compound	space group	system	functional	Seebeck coefficient at 600 K and a carrier concentration of 1e+18 cm⁻³ [uV/K]	Seebeck coefficient at 600 K and a carrier concentration of 1e+19 cm⁻³ [uV/K]	Seebeck coefficient at 600 K and a carrier concentration of 1e+20 cm⁻³ [uV/K]	Seebeck coefficient at 600 K and a carrier concentration of 1e+21 cm⁻³ [uV/K]
Zr2Ni2AlSb	I-42d	electrons	HSE06 + SOC	-597	-425	-234	-77